Simulation summary

r2SCAN + T-matrix and Boltzmann transport run on rutile SnO2 in P42/mnm, germanium substituting for tin, neutral, 1e20 defects/cm³ (remark: this method missed its lab check) finished: mean phonon-defect scattering rate from the force-constant change alone (1.5 THz) = 0.16 ns⁻¹, mean phonon-defect scattering rate from the force-constant change alone (2 THz) = 0.49 ns⁻¹, mean phonon-defect scattering rate from the force-constant change alone (3 THz) = 3.9 ns⁻¹, mean phonon-defect scattering rate from the force-constant change alone (4 THz) = 15 ns⁻¹, mean phonon-defect scattering rate from the force-constant change alone (6 THz) = 26 ns⁻¹, mean phonon-defect scattering rate from the force-constant change alone (8 THz) = 68 ns⁻¹
DFT (r2SCAN) run on monolayer NbOCl2 in the NbOI2 structure, at +2% biaxial strain, relaxed from a polar start (remark: not checked against measurements) finished: lattice constant along the metal-oxygen chain axis = 3.958 Å, lattice constant along the halogen-bridged axis = 6.847 Å, thickness between its outer atomic planes = 3.87 Å, metal dimerization (long minus short metal-metal distance across the halogen bridges) = 0.888 Å, in-plane 2D polarization = 204 pC/m, effective charge of a metal atom over its polar displacement = 8.9 e
HSE06-D3//r2SCAN+rVV10 run on F2 adsorbed on the hydrogen-terminated Si0.5Ge0.5(100) surface with a (2×1) dimer reconstruction and a single H on each dimer atom, coverage 0.82 per nm², reacted: split into 2 × F (on Si), 1 F-F bond opened (remark: not checked against measurements; one random arrangement of the alloy) finished: reactive adsorption energy from the gas (negative if exothermic) = -7.97 eV
rev-vdW-DF2 run on O(ads) on the Al-terminated (100) face of RuAl, 1.4 O atoms/nm², most stable site (remark: this method missed its lab check on pure metals) finished: adsorption energy (O taken from gaseous H2O minus H2, negative if exothermic) = -1.24 eV